First-principles data

HSE06 with spin-orbit coupling where it matters, averaged at 300 K, over all directions run on GaSiTe (R3̄m) finished: avg. m_h* at the HSE06 level = 0.28 m0
HSE06 with spin-orbit coupling where it matters, averaged at 300 K, over all directions run on orthorhombic silicon phosphide finished: avg. m_h* at the HSE06 level = 1.17 m0
HSE06 with spin-orbit coupling where it matters, averaged at 300 K, over all directions run on SrCoRuO₅ (C2/c) (remark: without spin-orbit coupling) finished: avg. m_h* at the HSE06 level = 2.16 m0
HSE06 with spin-orbit coupling where it matters, averaged at 300 K, over all directions run on Hf3SnO8 (P2), carriers: holes finished: avg. m_h* at the HSE06 level = 3.49 m0
HSE06 with spin-orbit coupling where it matters, averaged at 300 K, over all directions run on Cd₂ZnO₃ (Imm2) finished: avg. m_h* at the HSE06 level = 1.68 m0
HSE06 with spin-orbit coupling where it matters, averaged at 300 K, over all directions run on Cd₂OTe (I4̄2d) finished: avg. m_h* at the HSE06 level = 1.53 m0
HSE06 with spin-orbit coupling where it matters, averaged at 300 K, over all directions run on defect chalcopyrite cadmium indium telluride, carriers: holes finished: avg. m_h* at the HSE06 level = 0.44 m0
HSE06 with spin-orbit coupling where it matters, averaged at 300 K run on PZO (Amm2) finished: avg. m_h* at the HSE06 level = 0.63 m0